Calculated properties

O vacancy plus N close to the interface between Al2SiO5 and the (0001) face of GaN, 0.8 Å from the Ga-face GaN (0001) interface (interface 1) into the amorphous Al2SiO5 by TASK (remark: one site in one model; shallow levels aren't counted) → stable charge state at the VBM of GaN 2 e, q(EF = E_CBM), GaN -1 e
C on Ga's site with added H near the interface of Si3N4 on the polar faces of GaN, 5.7 Å into the GaN from interface 1, the Ga face, (0001), of GaN against Si3N4 by hybrid DFT (HSE06) (remark: one site in one model; shallow levels aren't counted; the passivant doesn't stay bonded at the defect) → stable charge state at the VBM of GaN 2 e, q(EF = E_CBM), GaN 0.00 e